DFT results

Within PBEsol, ZrLi3NaSe4 (P-43m) (remark: without LO-TO splitting) is found to have a highest Γ-point phonon frequency of 404 cm^-1. Within r2SCAN, pyrochlore-type Sc2Si2O7 (-2% (111) biaxial strain) (remark: without LO-TO splitting) is found to have a highest Γ-point phonon frequency of 931 cm^-1.